Simulation summary

SiC (space group P6_3mc, No. 186), negative Frank partial dislocation, 4H polytype, b = 1/4[0001], line direction ⟨11-20⟩, stacking fault on (0001), lowest-energy core found, dislocation dipole with core separation 16 Å by r2SCAN meta-GGA (remark: not checked against measurements) => minimum bond angle at the Si core 85 deg, largest bond angle in the Si core 136 deg, min. ΔV_Voronoi/V_bulk, Si core -6.8 %, most positive relative deviation of an atom's Voronoi cell volume from its bulk value at the Si core 19.3 %
alpha-quartz SiO2 (space group P3_221, No. 154), copper on the silicon site (Cu_Si), charge +1, spin 2, about C2 symmetry, nucleus: Cu with 4 O at 1.74 to 1.99 Å, part of the defect and with the most spin by HSE06 hybrid DFT (remark: a lower, rearranged state exists) => local spin population from Voronoi analysis 0.945 electrons, site-projected net spin of s character (PAW sphere) 0.014 electrons, local p-channel spin population (PAW-sphere projection) -0.006 electrons, atomic d spin population ρd (PAW sphere) 0.949 electrons
amorphous InGaZnO4, Ga atom (bonded to 4 O; 3.69 Å from the defect) at an O vacancy (charge 0; the missing O was bonded to 1 In and 3 Zn; nearest metals Zn at 1.7 Å, Zn at 1.9 Å, In at 2.0 Å, Zn at 2.5 Å and Ga at 3.5 Å) by LAK on r²SCAN geometries (remark: such values missed their lab check; a learned potential made the glass; it may ionize in a larger cell) => quadrupole interaction constant C_Q of the ⁷¹Ga nucleus 17.9 MHz
F⁻-induced V–O bond scission in the V2O5 model cluster VO(OH)2-OVO(OH)2 in water, with 3 extra explicit water molecules and 1 M etchant, route where the new group first attaches to the metal by PBE0-D3(BJ)/SMD//B3LYP-D4 (remark: this method missed its lab check; includes the metal's uptake of water; the metal may hold too few waters; forms with a further bridge, which can be much lower, were left out) => reactant-complex free energy at 25 °C, referenced to the free reactants -8.3 kJ mol⁻¹, Gibbs free energy of the first transition state (V-F bond formation and H transfer) relative to the separated reactants at 25 °C 21.1 kJ mol⁻¹, Gibbs free energy of the first intermediate (bond intact, new non-water ligand on the metal) relative to the separated reactants at 25 °C -24.6 kJ mol⁻¹, second-intermediate free energy referenced to the free reactants (bond not yet broken, entering group other than water bonded to the metal, 25 °C) -1.7 kJ mol⁻¹, Gibbs free energy change from the isolated reactants to transition state 3 (vanadium–oxygen bond scission) at 25 °C 22.3 kJ mol⁻¹, ΔG(separated reactants → product complex) at 25 °C -1.8 kJ mol⁻¹
W grown pseudomorphically on Rh(110), 1 atomic layer by r²SCAN+rVV10 (remark: the slab's magnetism may be an artefact) => work function (WF) 4.24 eV, shortest distance between the first layer and substrate Rh atoms 2.55 Å, Bader charge per atom in the first layer 0.62 e, absolute Hirshfeld spin moment per atom of the top layer 0.00 μB, Ed − EF of the surface layer -0.24 eV
AlN, sodium on the aluminum site (Na_Al), optimal growth conditions for doping, Na at 0 eV and Al at -2.23 eV on a chemical-potential scale where the pure elements are 0 by r²SCAN with HSE06 band edges (remark: not converged with the cell's size; not checked against measurements) => formation energy in the -2 charge state with the Fermi level at the valence band maximum 8.91 eV, ΔHf (EF = E_VBM + Eg/2) 3.32 eV
gas-phase reaction Ga(tfac)3 → Ga(tfac)2 + tfac, tfac: trifluoroacetylacetonato by a collision-limit estimate on ωB97M-V//PBE0-D3(BJ) (remark: not checked against measurements) => log₁₀ of the upper-bound high-pressure-limit rate coefficient in s⁻¹ at 200 °C -23.5, log₁₀ of the upper-bound high-pressure-limit rate coefficient in s⁻¹ at 300 °C -15.6, log₁₀ of the upper-bound high-pressure-limit rate coefficient in s⁻¹ at 400 °C -10.1
interstitial O atom in the vicinity of the a-Al2O3/a-InGa3Zn2O8 interface, 2.9 Å deep in the amorphous Al2O3 measured from interface #2, number of Al bonds 4 for charge +2 e and 3 for charge -2 e by HSE06 hybrid DFT (remark: one site in one model; the glass itself may hold the carrier; the defect moves or rebonds away from this site; this method missed its lab check; includes rebonding) => mass-weighted atomic displacement on charge capture or emission, ΔQ (+2/0) 12.4 amu^½ Å
gas-phase reaction PH2(SH) → PH2 + SH by a collision-limit estimate on ωB97M(2)//PBE0-D3(BJ) (remark: not checked against measurements) => log₁₀ of the upper-bound high-pressure-limit rate coefficient in s⁻¹ at 200 °C -13.5, log₁₀ of the upper-bound high-pressure-limit rate coefficient in s⁻¹ at 300 °C -8.1, log₁₀ of the upper-bound high-pressure-limit rate coefficient in s⁻¹ at 400 °C -4.3
bare buckled-dimer Ge(100), p(2×2) cell, following bromine adsorption to 12.5 × 10¹⁴ cm⁻², reaction 1/2 Br2(g) → Br(surface), in-plane supercell area: 1.28 nm2 by HSE06//r²SCAN+rVV10 (remark: r2SCAN+rVV10 missed its lab check on metals; a rebuilt layer, which a real surface needn't reach) => mean ΔE_rxn from zero up to this coverage -1.23 eV, mean ΔE_rxn from 9.4 nm⁻² up to this coverage -0.92 eV
the reaction CCHCH2CCCH2CHC* → CCHCH2CCCHCHC* + H* on Ir(211) by harmonic transition-state theory on rev-vdW-DF2 (remark: this method missed its lab check on barriers) => lg(k_fwd/s⁻¹) at 200 °C 8.5, lg(k_fwd/s⁻¹) at 300 °C 9.4, lg(k_fwd/s⁻¹) at 400 °C 10.0, log10 of the site-normalized backward rate constant in s⁻¹ at unit coverages, 300 °C 1.9
Hf0.75Zr0.25O2:Sr (6.25 cat%) in the monoclinic P21/c phase with compensating V_O on 3.12% of sites, relaxed lattice parameters and positions (zero stress), one Hf23Zr7Sr2O62 SQS, no configurational averaging by r2SCAN meta-GGA => mean static relative permittivity at constant strain 18.4, lowest principal static dielectric constant at constant strain 15.6, intermediate principal clamped static permittivity ε^S 19.6, largest principal static relative permittivity ε^S 20.2
Cr–I pair (neutral atoms, isolated), collision: head-on, energy: CM frame, electronic state: lowest found by scalar-relativistic r²SCAN (remark: not checked against measurements) => turning-point distance for a collision energy of 1000 eV 0.617 Å, turning-point distance for a collision energy of 3000 eV 0.4379 Å
the reaction CH3CH2CH2* → CH3CH2CH* + H* on Si-terminated NiSi2(111) by harmonic transition-state theory on rev-vdW-DF2 (remark: this method missed its lab check on barriers) => lg(k_fwd/s⁻¹) at 200 °C -4.8, lg(k_fwd/s⁻¹) at 300 °C -1.8, lg(k_fwd/s⁻¹) at 400 °C 0.3, log10 of the site-normalized backward rate constant in s⁻¹ at unit coverages, 300 °C 6.5
Si2Cl6* → SiCl2SiCl3* + Cl* on O-precovered, Si-terminated tetragonal MoSi2(112) (9.7 O/nm²), periodic surface cell of 1.24 square nanometres by harmonic transition-state theory on rev-vdW-DF2 (remark: this method missed its lab check on clean surfaces' barriers; the surface itself rearranges; the layer rearranges into a lower form than its reference; the layer has a lower arrangement that the search missed; counts from the reactant's rearranged layer; the search may have missed a lower arrangement of the layer; may include a further rebuilding of the surface; the barrier may be too low, as DFT didn't follow the whole path) => lg(k_fwd/s⁻¹) at 200 °C 1.7, lg(k_fwd/s⁻¹) at 300 °C 3.7, lg(k_fwd/s⁻¹) at 400 °C 5.1, log10 of the site-normalized backward rate constant in s⁻¹ at unit coverages, 300 °C -6.5
one Cr atom on free-standing monolayer 1H-MoS2 with a 21.8° tilt boundary of pentagons and heptagons, with S-S bonds by RPBE on r²SCAN+rVV10 geometries (remark: the same calculation in r2SCAN+rVV10 missed its lab check) => depth of the deepest binding site below the free-atom energy (positive if bound) 4.03 eV, ΔETS for atom permeation, referenced to the gas-phase atom -2.66 eV, energy of the lowest-energy site referenced to the adatom on the pristine sheet -3.20 eV, transition-state energy of through-layer migration, adatom on the pristine layer as reference -1.83 eV
amorphous In-Zn oxide (In:Zn = 1:3), Zn atom (with a share of the trapped electrons; neighbours O at 2.01, 2.01 and 2.12 Å; nearest metal Zn at 2.44 Å; 4.29 Å from the defect) at interstitial H (charge -1; as a hydroxyl; nearest metals Zn at 2.2 Å, Zn at 2.4 Å, Zn at 2.4 Å, In at 2.6 Å and Zn at 2.7 Å) by r2SCAN meta-GGA (remark: not checked against measurements; a learned potential made the glass; it may ionize in a larger cell; metals trap two of the electrons, and in HSE06 such forms are almost never as stable as charge +1; includes a lasting rearrangement of the glass; without the cell's charged background, about 0.2 eV higher per unit of positive charge; with the core hole its sign may differ) => Zn 1s binding energy shift in the initial-state approximation, relative to the Zn mean in the pristine film 0.72 eV, initial-state Zn 1s core-level binding energy shift relative to the same atom in the defect-free structure 0.88 eV
Ru (space group P63/mmc), jump of one solute In atom into a neighboring Ru vacancy, 2.7 Å jump with fractional vector 1, 1, 0 by LAK + a wind-force scattering model (remark: the same calculation in r2SCAN missed its lab check; its sign is often wrong in transition metals) => wind effective valence times resistivity, K, with the current parallel to the atomic jump (negative sign for a wind force along the electron flow) 59 μΩ·cm
zinc-blende Ge0.5Si0.5, phosphorus on the germanium site (P_Ge), modeled as ordered, q = +1 defects at 1E20/cm³, no phonon scattering by electrons or holes by HSE06 (partly with r²SCAN force constants) + T-matrix and Boltzmann transport (remark: the same calculation in r2SCAN missed its lab check on dopants that give free carriers; the real, disordered material conducts heat much less well) => lattice thermal conductivity reduction at 300 K 30 %, defect-induced thermal resistivity at 300 K 3.2 m K/kW
initially bare Al(111), after adsorbing 29.0 F per nm², removal of one surface atom as Al(g), 0.83 nm² cell by r²SCAN+rVV10 (remark: not checked against measurements; a rebuilt layer, which a real surface needn't reach; an upper bound) => removal energy at the easiest site found, with any ligands taken from the surface 6.35 eV
MgO, diffusion of interstitial sodium, path: the lowest for long-range travel, charge +1 by HSE06 hybrid DFT (remark: a rival form or path lies close; not checked against measurements) => volume of migration, defined as +∂Em/∂p 2.0 Å³, strain derivative of the migration barrier for biaxial strain in the (001) plane (tensile positive), minimum over orientations -326 meV/%, strain derivative of the migration barrier for biaxial strain in the (001) plane (tensile positive), maximum over orientations 120 meV/%, smallest signed change in migration barrier per unit tensile strain over all orientations, uniaxial stress along [110] -174 meV/%, highest change in migration barrier per unit tensile strain over all orientations, uniaxial stress along [110] 57 meV/%
reaction HfFCl3(g) + e⁻ → HfCl3⁺(g) + F⁻(g) + e⁻ by B2GP-PLYP-D3(BJ)//ωB97X-D3(BJ) (remark: not checked against measurements) => 0 K thermochemical limit for the reaction 11.25 eV
bare monoclinic HfO2(-111), band of the antisymmetric Hf-O stretch of O bonded to three Hf (mixed with the skeletal bend at Hf bonded to seven O; one mode per cell) at the reacting site after the step HfCl4 → HfCl3* + Cl*, 1.3 nm² cell by rev-vdW-DF2 (remark: such values missed their lab check in r2SCAN+rVV10; the product may have lower forms) => ω_harm 678 1/cm
GaAl7N8 (space group Cm), P on N's site, an ordered alloy, on the 2a site with 3 Al + 1 Ga neighbours at a mean 1.91 Å by HSE06 hybrid DFT => PL FWHM (300 K, electron capture, initial charge +1) 0.53 eV